Calculated properties

## γ′-AlPt3, Cd at the Al position, 1-in-8 replacement
DFT (r2SCAN) results
electronic DOS in a window of about ±0.4 eV centered on the Fermi energy: 0.618 states/eV per atom

## F6LiV (C2/m), O at the F position (site 2 of 2), O doping level: 2.78%
HISS results
calculated highest occupied to lowest unoccupied eigenvalue gap: 4.233 eV
M_tot per cell: 1 μB
largest atomic spin magnetic moment: 0.881 μB

## RhAg2Zn3 (P4/mmm)
DFT (PBEsol) results
bulk modulus: 130 GPa

## CaO2 (calcium peroxide) (C2/c), (010) facet, film thickness 8.9 Å
WC results
E_surf: 1.5 J/m^2